Simulation summary

At the r2SCAN level, MnCo2B2 (P-3m1) shows a site magnetic moment (max.) of 3.65 μB, a μ0M of 1.31 T, a magnitude of the spin polarisation P at the Fermi energy of 5 % and a magnetic energy difference ΔE = E_other − EFM (lowest-energy other order) of 6 meV per magnetic atom.